Relaxed structures from a DFT study of Li on Ga's site at the threading edge (a-type) dislocation in GaN (P63mc)

They can include metastable forms and reference structures, such as a clean host or a free molecule. Learned potentials proposed many of the starting structures, and made any amorphous part.

The defect in the perfect supercell (Ga335LiN336, charge +2, net moment 2 μB), relaxed in r2SCAN:
672
Lattice="17.5099 -19.2996 0 20.6935 19.2996 0 0 0 10.3674" pbc="T T T"
N 15.91 -14.694 1.949
N 19.108 -14.694 1.949
N 22.287 -14.701 1.949
N 11.14 -11.945 1.949
N 14.322 -11.942 1.95
N 17.509 -11.944 1.948
N 20.697 -11.942 1.95
N 23.878 -11.945 1.949
N 9.549 -9.189 1.949
N 12.732 -9.187 1.949
N 15.917 -9.188 1.949
N 19.102 -9.188 1.949
N 22.286 -9.187 1.949
N 25.469 -9.188 1.949
N 7.958 -6.432 1.949
N 11.141 -6.431 1.949
N 14.325 -6.431 1.949
N 17.509 -6.431 1.949
N 20.693 -6.431 1.949
N 23.878 -6.431 1.948
N 27.061 -6.432 1.948
N 30.245 -6.433 1.949
N 6.366 -3.676 1.949
N 9.549 -3.675 1.949
N 12.733 -3.675 1.948
N 15.917 -3.675 1.948
N 19.101 -3.675 1.948
N 22.285 -3.675 1.948
N 25.469 -3.675 1.948
N 28.653 -3.676 1.949
N 31.837 -3.677 1.949
N 1.594 -0.93 1.949
N 4.774 -0.919 1.948
N 7.957 -0.918 1.949
N 11.141 -0.918 1.949
N 14.325 -0.918 1.948
N 17.509 -0.918 1.948
N 20.693 -0.919 1.948
N 23.877 -0.919 1.948
N 27.061 -0.919 1.949
N 30.245 -0.918 1.949
N 33.428 -0.919 1.948
N 36.608 -0.93 1.95
N 3.192 1.842 1.949
N 6.37 1.841 1.949
N 9.551 1.84 1.949
N 12.733 1.839 1.948
N 15.917 1.838 1.948
N 19.101 1.838 1.948
N 22.285 1.838 1.948
N 25.469 1.838 1.948
N 28.652 1.839 1.949
N 31.832 1.841 1.95
N 35.01 1.842 1.95
N 7.959 4.597 1.949
N 11.142 4.596 1.949
N 14.325 4.595 1.948
N 17.509 4.594 1.948
N 20.693 4.594 1.948
N 23.877 4.594 1.948
N 27.06 4.595 1.949
N 30.243 4.597 1.949
N 33.425 4.598 1.949
N 9.551 7.354 1.949
N 12.734 7.352 1.948
N 15.918 7.351 1.948
N 19.101 7.35 1.948
N 22.285 7.35 1.948
N 25.468 7.351 1.948
N 28.651 7.353 1.949
N 11.143 10.11 1.948
N 14.326 10.108 1.948
N 17.509 10.107 1.948
N 20.693 10.106 1.948
N 23.876 10.107 1.949
N 27.06 10.109 1.949
N 15.918 12.864 1.949
N 19.101 12.863 1.949
N 22.285 12.863 1.949
N 25.468 12.864 1.949
N 17.509 15.617 1.95
N 20.693 15.619 1.949
N 23.877 15.618 1.95
N 17.509 -17.461 2.112
Ga 14.322 -15.619 2.588
Ga 17.509 -15.587 2.576
Ga 20.697 -15.618 2.587
Ga 12.731 -12.862 2.589
Ga 15.914 -12.855 2.587
Ga 19.105 -12.855 2.587
Ga 22.288 -12.862 2.589
Ga 11.141 -10.106 2.588
Ga 14.324 -10.103 2.589
Ga 17.509 -10.104 2.588
Ga 20.695 -10.103 2.589
Ga 23.878 -10.106 2.588
Ga 27.061 -10.107 2.588
Ga 9.55 -7.351 2.588
Ga 28.652 -7.351 2.587
Ga 12.733 -7.348 2.588
Ga 15.917 -7.348 2.588
Ga 19.101 -7.348 2.588
Ga 22.286 -7.348 2.588
Ga 25.469 -7.35 2.588
Ga 4.777 -4.599 2.589
Ga 7.959 -4.595 2.588
Ga 11.141 -4.593 2.588
Ga 14.325 -4.593 2.587
Ga 17.509 -4.592 2.587
Ga 20.693 -4.592 2.587
Ga 23.877 -4.593 2.587
Ga 27.061 -4.594 2.587
Ga 30.244 -4.595 2.588
Ga 3.188 -1.846 2.587
Ga 6.368 -1.838 2.588
Ga 9.55 -1.837 2.588
Ga 12.733 -1.837 2.587
Ga 15.917 -1.836 2.587
Ga 19.101 -1.836 2.587
Ga 22.285 -1.837 2.587
Ga 25.469 -1.837 2.587
Ga 28.652 -1.838 2.588
Ga 31.834 -1.839 2.588
Ga 35.014 -1.847 2.588
Ga 1.62 0.902 2.577
Ga 4.783 0.919 2.587
Ga 7.961 0.92 2.589
Ga 11.143 0.92 2.588
Ga 14.325 0.92 2.587
Ga 17.509 0.92 2.587
Ga 20.693 0.92 2.587
Ga 23.877 0.92 2.587
Ga 27.06 0.919 2.588
Ga 30.241 0.919 2.589
Ga 33.419 0.918 2.588
Ga 36.581 0.901 2.579
Ga 6.369 3.68 2.589
Ga 9.551 3.678 2.588
Ga 12.734 3.677 2.587
Ga 15.917 3.676 2.587
Ga 19.101 3.676 2.587
Ga 22.285 3.676 2.587
Ga 25.468 3.676 2.587
Ga 28.651 3.677 2.588
Ga 31.833 3.679 2.589
Ga 7.96 6.436 2.588
Ga 11.143 6.435 2.588
Ga 14.326 6.433 2.587
Ga 17.509 6.432 2.587
Ga 20.693 6.432 2.587
Ga 23.876 6.433 2.587
Ga 27.06 6.434 2.588
Ga 30.242 6.435 2.588
Ga 12.734 9.191 2.587
Ga 15.917 9.189 2.587
Ga 19.101 9.188 2.587
Ga 22.285 9.188 2.587
Ga 25.468 9.189 2.588
Ga 28.651 9.191 2.588
Ga 14.325 11.946 2.588
Ga 17.509 11.944 2.588
Ga 20.693 11.943 2.588
Ga 23.877 11.944 2.588
Ga 27.061 11.947 2.588
Ga 15.915 14.7 2.589
Ga 19.101 14.699 2.589
Ga 22.285 14.699 2.589
Ga 20.693 17.455 2.588
N 14.324 -15.621 4.539
N 17.509 -15.618 4.54
N 20.695 -15.621 4.539
N 12.733 -12.864 4.541
N 15.917 -12.862 4.54
N 19.102 -12.862 4.54
N 22.286 -12.864 4.541
N 11.142 -10.108 4.541
N 14.325 -10.107 4.541
N 17.509 -10.107 4.541
N 20.693 -10.106 4.541
N 23.877 -10.107 4.541
N 27.061 -10.108 4.54
N 9.55 -7.351 4.541
N 12.733 -7.35 4.541
N 15.917 -7.35 4.541
N 19.101 -7.35 4.541
N 22.285 -7.35 4.541
N 25.469 -7.351 4.54
N 28.653 -7.352 4.54
N 4.775 -4.597 4.541
N 7.958 -4.595 4.541
N 11.141 -4.594 4.54
N 14.325 -4.594 4.54
N 17.509 -4.594 4.54
N 20.693 -4.594 4.54
N 23.877 -4.594 4.54
N 27.061 -4.594 4.54
N 30.245 -4.595 4.541
N 3.184 -1.841 4.54
N 6.366 -1.838 4.541
N 9.549 -1.837 4.541
N 12.733 -1.837 4.54
N 15.917 -1.837 4.54
N 19.101 -1.837 4.54
N 22.285 -1.837 4.54
N 25.469 -1.838 4.54
N 28.653 -1.838 4.541
N 31.837 -1.838 4.541
N 35.018 -1.841 4.54
N 1.595 0.917 4.541
N 4.776 0.919 4.54
N 7.958 0.92 4.541
N 11.141 0.92 4.541
N 14.325 0.919 4.54
N 17.509 0.919 4.54
N 20.693 0.919 4.54
N 23.877 0.919 4.54
N 27.061 0.919 4.54
N 30.244 0.919 4.541
N 33.426 0.918 4.541
N 36.608 0.916 4.542
N 6.367 3.677 4.541
N 9.55 3.677 4.541
N 12.733 3.676 4.54
N 15.917 3.676 4.54
N 19.101 3.675 4.54
N 22.285 3.675 4.54
N 25.469 3.676 4.54
N 28.652 3.676 4.541
N 31.835 3.677 4.542
N 7.959 6.435 4.541
N 11.142 6.434 4.54
N 14.325 6.433 4.54
N 17.509 6.432 4.54
N 20.693 6.432 4.54
N 23.877 6.432 4.54
N 27.061 6.433 4.54
N 30.244 6.434 4.541
N 12.734 9.19 4.54
N 15.917 9.189 4.54
N 19.101 9.188 4.54
N 22.285 9.188 4.54
N 25.469 9.189 4.54
N 28.652 9.191 4.541
N 14.326 11.946 4.541
N 17.509 11.945 4.541
N 20.693 11.945 4.541
N 23.877 11.945 4.541
N 27.06 11.947 4.541
N 15.917 14.703 4.541
N 19.101 14.702 4.541
N 22.285 14.702 4.541
N 20.693 17.457 4.539
Ga 17.509 -17.46 5.173
Ga 15.912 -14.699 5.178
Ga 19.107 -14.699 5.177
Ga 22.288 -14.701 5.18
Ga 11.14 -11.945 5.18
Ga 14.324 -11.944 5.18
Ga 17.509 -11.944 5.181
Ga 20.695 -11.943 5.18
Ga 23.879 -11.945 5.18
Ga 9.549 -9.189 5.179
Ga 12.733 -9.188 5.18
Ga 15.917 -9.188 5.18
Ga 19.102 -9.188 5.18
Ga 22.286 -9.188 5.18
Ga 25.47 -9.189 5.179
Ga 7.958 -6.433 5.179
Ga 11.141 -6.432 5.179
Ga 14.325 -6.432 5.179
Ga 17.509 -6.431 5.179
Ga 20.693 -6.431 5.179
Ga 23.877 -6.432 5.179
Ga 27.061 -6.433 5.179
Ga 30.244 -6.434 5.179
Ga 6.367 -3.677 5.18
Ga 9.55 -3.676 5.179
Ga 12.733 -3.675 5.179
Ga 15.917 -3.675 5.179
Ga 19.101 -3.675 5.179
Ga 22.285 -3.675 5.179
Ga 25.469 -3.676 5.179
Ga 28.653 -3.677 5.179
Ga 31.836 -3.678 5.18
Ga 1.591 -0.927 5.177
Ga 4.775 -0.92 5.18
Ga 7.958 -0.919 5.18
Ga 11.142 -0.919 5.179
Ga 14.325 -0.919 5.179
Ga 17.509 -0.919 5.179
Ga 20.693 -0.919 5.179
Ga 23.877 -0.919 5.179
Ga 27.061 -0.919 5.179
Ga 30.244 -0.92 5.18
Ga 33.427 -0.92 5.181
Ga 36.611 -0.928 5.177
Ga 3.189 1.843 5.177
Ga 6.369 1.84 5.18
Ga 9.551 1.839 5.18
Ga 12.734 1.838 5.179
Ga 15.917 1.837 5.179
Ga 19.101 1.837 5.179
Ga 22.285 1.837 5.179
Ga 25.469 1.837 5.179
Ga 28.651 1.838 5.18
Ga 31.834 1.839 5.18
Ga 35.013 1.842 5.177
Ga 7.96 4.597 5.18
Ga 11.143 4.596 5.179
Ga 14.326 4.594 5.179
Ga 17.509 4.593 5.179
Ga 20.693 4.593 5.179
Ga 23.877 4.594 5.179
Ga 27.06 4.595 5.179
Ga 30.242 4.596 5.18
Ga 33.424 4.598 5.18
Ga 19.101 7.349 5.179
Ga 22.285 7.35 5.179
Ga 9.551 7.353 5.179
Ga 12.734 7.352 5.179
Ga 15.917 7.35 5.179
Ga 25.468 7.351 5.179
Ga 28.651 7.352 5.179
Ga 11.143 10.109 5.179
Ga 14.326 10.107 5.179
Ga 17.509 10.106 5.179
Ga 20.693 10.105 5.179
Ga 23.877 10.106 5.179
Ga 27.06 10.108 5.179
Ga 15.917 12.863 5.18
Ga 19.101 12.862 5.18
Ga 22.285 12.862 5.18
Ga 25.468 12.864 5.18
Ga 17.509 15.619 5.18
Ga 20.693 15.617 5.18
Ga 23.877 15.619 5.18
N 17.509 -17.46 7.131
N 15.915 -14.703 7.127
N 19.104 -14.702 7.127
N 22.286 -14.702 7.133
N 11.141 -11.946 7.133
N 14.325 -11.946 7.133
N 17.509 -11.946 7.133
N 20.694 -11.945 7.133
N 23.877 -11.945 7.133
N 9.55 -9.189 7.133
N 12.733 -9.189 7.133
N 15.918 -9.189 7.133
N 19.101 -9.189 7.133
N 22.285 -9.188 7.133
N 25.469 -9.189 7.132
N 7.958 -6.432 7.133
N 11.141 -6.432 7.132
N 14.325 -6.432 7.132
N 17.509 -6.432 7.132
N 20.693 -6.432 7.132
N 23.877 -6.432 7.132
N 27.061 -6.432 7.132
N 30.245 -6.433 7.132
N 6.365 -3.675 7.133
N 9.549 -3.675 7.133
N 12.733 -3.675 7.132
N 15.917 -3.675 7.132
N 19.101 -3.675 7.132
N 22.285 -3.675 7.132
N 25.469 -3.675 7.132
N 28.653 -3.675 7.132
N 31.837 -3.676 7.133
N 1.589 -0.922 7.127
N 4.772 -0.918 7.134
N 7.957 -0.918 7.133
N 11.141 -0.918 7.132
N 14.325 -0.918 7.132
N 17.509 -0.919 7.132
N 20.693 -0.919 7.132
N 23.878 -0.919 7.132
N 27.062 -0.919 7.132
N 30.246 -0.918 7.133
N 33.43 -0.918 7.134
N 36.613 -0.922 7.127
N 3.183 1.842 7.127
N 6.365 1.84 7.133
N 9.549 1.839 7.133
N 12.733 1.839 7.132
N 15.917 1.838 7.132
N 19.101 1.838 7.132
N 22.285 1.838 7.132
N 25.47 1.838 7.132
N 28.653 1.839 7.133
N 31.837 1.839 7.133
N 35.019 1.842 7.128
N 7.959 4.597 7.133
N 11.142 4.596 7.132
N 14.325 4.595 7.132
N 17.509 4.594 7.132
N 20.693 4.594 7.132
N 23.877 4.594 7.132
N 27.061 4.595 7.132
N 30.244 4.596 7.133
N 33.426 4.597 7.133
N 9.551 7.354 7.132
N 12.734 7.353 7.132
N 15.917 7.351 7.132
N 19.101 7.351 7.132
N 22.285 7.351 7.132
N 25.468 7.352 7.132
N 28.652 7.353 7.132
N 11.143 10.11 7.132
N 14.326 10.109 7.132
N 17.509 10.108 7.132
N 20.693 10.107 7.132
N 23.876 10.108 7.132
N 27.06 10.109 7.132
N 15.918 12.866 7.133
N 19.101 12.864 7.133
N 22.285 12.864 7.133
N 25.468 12.866 7.133
N 17.51 15.622 7.133
N 20.693 15.62 7.133
N 23.875 15.623 7.133
Ga 14.324 -15.62 7.771
Ga 17.509 -15.619 7.789
Ga 20.695 -15.62 7.771
Ga 12.732 -12.863 7.772
Ga 15.917 -12.864 7.773
Ga 19.101 -12.863 7.773
Ga 22.286 -12.862 7.772
Ga 11.141 -10.107 7.771
Ga 14.325 -10.106 7.771
Ga 17.509 -10.106 7.771
Ga 20.693 -10.105 7.771
Ga 23.878 -10.106 7.771
Ga 27.061 -10.107 7.771
Ga 9.55 -7.35 7.771
Ga 28.652 -7.351 7.771
Ga 12.733 -7.349 7.771
Ga 15.917 -7.349 7.771
Ga 19.101 -7.349 7.771
Ga 22.285 -7.349 7.771
Ga 25.469 -7.35 7.771
Ga 4.775 -4.596 7.771
Ga 7.958 -4.594 7.771
Ga 11.142 -4.593 7.771
Ga 14.325 -4.593 7.771
Ga 17.509 -4.593 7.771
Ga 20.693 -4.593 7.771
Ga 23.877 -4.593 7.771
Ga 27.061 -4.594 7.771
Ga 30.244 -4.595 7.771
Ga 3.183 -1.839 7.772
Ga 6.366 -1.837 7.771
Ga 9.55 -1.837 7.771
Ga 12.733 -1.837 7.771
Ga 15.917 -1.836 7.771
Ga 19.101 -1.836 7.771
Ga 22.285 -1.837 7.771
Ga 25.469 -1.837 7.771
Ga 28.653 -1.838 7.771
Ga 31.836 -1.838 7.771
Ga 35.02 -1.839 7.772
Ga 1.591 0.918 7.782
Ga 4.774 0.92 7.772
Ga 7.958 0.92 7.771
Ga 11.142 0.92 7.771
Ga 14.325 0.92 7.771
Ga 17.509 0.92 7.771
Ga 20.693 0.92 7.771
Ga 23.877 0.92 7.771
Ga 27.06 0.919 7.771
Ga 30.244 0.919 7.771
Ga 33.428 0.92 7.772
Ga 36.611 0.918 7.782
Ga 6.368 3.679 7.772
Ga 9.551 3.678 7.771
Ga 12.734 3.677 7.771
Ga 15.917 3.676 7.771
Ga 19.101 3.676 7.771
Ga 22.285 3.676 7.771
Ga 25.468 3.676 7.771
Ga 28.651 3.677 7.771
Ga 31.834 3.678 7.772
Ga 7.96 6.436 7.771
Ga 11.143 6.435 7.771
Ga 14.326 6.433 7.771
Ga 17.509 6.433 7.771
Ga 20.693 6.432 7.771
Ga 23.877 6.433 7.771
Ga 27.06 6.434 7.771
Ga 30.243 6.435 7.771
Ga 12.734 9.191 7.771
Ga 15.917 9.189 7.771
Ga 19.101 9.188 7.771
Ga 22.285 9.188 7.771
Ga 25.468 9.19 7.771
Ga 28.651 9.191 7.771
Ga 14.325 11.947 7.771
Ga 17.509 11.945 7.771
Ga 20.693 11.944 7.771
Ga 23.877 11.945 7.771
Ga 27.06 11.947 7.771
Ga 15.917 14.703 7.771
Ga 19.101 14.7 7.772
Ga 22.285 14.701 7.772
Ga 20.693 17.457 7.771
N 14.321 -15.618 9.725
N 20.698 -15.618 9.724
N 17.51 -15.526 9.702
N 12.73 -12.863 9.725
N 15.91 -12.853 9.725
N 19.109 -12.853 9.724
N 22.288 -12.862 9.725
N 11.141 -10.107 9.724
N 14.324 -10.105 9.724
N 17.509 -10.107 9.725
N 20.695 -10.104 9.724
N 23.878 -10.107 9.724
N 27.061 -10.108 9.724
N 9.55 -7.351 9.724
N 15.917 -7.351 9.724
N 19.101 -7.351 9.724
N 25.469 -7.35 9.724
N 28.653 -7.351 9.724
N 12.733 -7.35 9.724
N 22.285 -7.35 9.724
N 4.776 -4.598 9.724
N 7.957 -4.594 9.724
N 11.141 -4.594 9.724
N 14.325 -4.594 9.724
N 17.509 -4.594 9.724
N 20.693 -4.594 9.724
N 23.877 -4.594 9.724
N 27.062 -4.594 9.724
N 30.245 -4.595 9.724
N 3.188 -1.85 9.724
N 35.015 -1.851 9.725
N 6.365 -1.837 9.725
N 9.548 -1.837 9.724
N 12.732 -1.837 9.724
N 15.917 -1.837 9.724
N 19.101 -1.837 9.724
N 22.285 -1.837 9.724
N 25.47 -1.837 9.724
N 28.654 -1.837 9.724
N 31.838 -1.838 9.725
N 1.68 0.864 9.697
N 4.784 0.921 9.724
N 7.959 0.92 9.724
N 11.141 0.919 9.724
N 14.325 0.919 9.724
N 17.509 0.919 9.724
N 20.693 0.919 9.724
N 23.877 0.919 9.724
N 27.061 0.919 9.724
N 30.244 0.919 9.724
N 33.418 0.92 9.725
N 36.522 0.864 9.698
N 6.369 3.68 9.725
N 9.55 3.677 9.724
N 12.733 3.676 9.724
N 15.917 3.676 9.724
N 19.101 3.675 9.724
N 22.285 3.675 9.724
N 25.469 3.676 9.724
N 28.652 3.676 9.724
N 31.833 3.679 9.725
N 7.96 6.436 9.724
N 11.143 6.434 9.724
N 14.325 6.433 9.724
N 17.509 6.432 9.724
N 20.693 6.431 9.724
N 23.877 6.432 9.724
N 27.06 6.433 9.724
N 30.242 6.435 9.724
N 12.734 9.19 9.724
N 15.917 9.189 9.724
N 19.101 9.188 9.724
N 22.285 9.188 9.724
N 25.469 9.189 9.724
N 28.652 9.191 9.724
N 14.326 11.947 9.724
N 17.509 11.944 9.724
N 20.693 11.943 9.724
N 23.877 11.945 9.724
N 27.06 11.947 9.724
N 15.917 14.701 9.724
N 19.101 14.698 9.725
N 22.285 14.698 9.725
N 20.693 17.451 9.724
Li 17.51 -17.447 10.266
Ga 15.92 -14.707 10.362
Ga 19.099 -14.706 10.362
Ga 22.289 -14.699 10.364
Ga 11.138 -11.944 10.364
Ga 14.317 -11.941 10.365
Ga 17.509 -11.947 10.362
Ga 20.702 -11.941 10.365
Ga 23.881 -11.944 10.364
Ga 9.548 -9.189 10.363
Ga 12.731 -9.187 10.364
Ga 15.917 -9.188 10.364
Ga 19.102 -9.188 10.364
Ga 22.288 -9.187 10.364
Ga 25.47 -9.188 10.363
Ga 7.958 -6.433 10.363
Ga 11.141 -6.432 10.363
Ga 14.325 -6.432 10.363
Ga 17.509 -6.432 10.363
Ga 20.694 -6.432 10.363
Ga 23.878 -6.432 10.363
Ga 27.061 -6.432 10.363
Ga 30.244 -6.434 10.363
Ga 6.366 -3.677 10.364
Ga 9.55 -3.676 10.363
Ga 12.733 -3.675 10.363
Ga 15.917 -3.675 10.363
Ga 19.101 -3.675 10.363
Ga 22.285 -3.676 10.363
Ga 25.47 -3.676 10.363
Ga 28.653 -3.676 10.363
Ga 31.836 -3.678 10.364
Ga 1.586 -0.922 10.364
Ga 4.772 -0.918 10.363
Ga 7.958 -0.918 10.364
Ga 11.142 -0.919 10.363
Ga 14.325 -0.919 10.363
Ga 17.509 -0.919 10.363
Ga 20.693 -0.919 10.363
Ga 23.877 -0.919 10.363
Ga 27.061 -0.919 10.363
Ga 30.244 -0.919 10.364
Ga 33.43 -0.919 10.363
Ga 36.616 -0.922 10.365
Ga 3.178 1.845 10.364
Ga 6.373 1.845 10.365
Ga 9.552 1.84 10.364
Ga 12.734 1.838 10.363
Ga 15.917 1.837 10.363
Ga 19.101 1.837 10.363
Ga 22.285 1.837 10.363
Ga 25.468 1.838 10.363
Ga 28.65 1.839 10.364
Ga 31.829 1.844 10.366
Ga 35.024 1.845 10.365
Ga 7.962 4.599 10.364
Ga 11.143 4.596 10.363
Ga 14.326 4.594 10.363
Ga 17.509 4.593 10.363
Ga 20.693 4.593 10.363
Ga 23.877 4.594 10.363
Ga 27.059 4.595 10.363
Ga 30.241 4.598 10.364
Ga 33.423 4.6 10.364
Ga 15.918 7.35 10.363
Ga 19.101 7.349 10.363
Ga 22.285 7.349 10.363
Ga 9.552 7.354 10.363
Ga 12.735 7.352 10.363
Ga 25.468 7.351 10.363
Ga 28.65 7.353 10.363
Ga 11.143 10.11 10.363
Ga 14.326 10.107 10.363
Ga 17.509 10.105 10.363
Ga 20.693 10.104 10.363
Ga 23.877 10.105 10.363
Ga 27.059 10.108 10.363
Ga 15.918 12.861 10.364
Ga 19.102 12.859 10.364
Ga 22.284 12.859 10.364
Ga 25.468 12.862 10.364
Ga 17.511 15.611 10.366
Ga 20.693 15.614 10.364
Ga 23.875 15.612 10.366
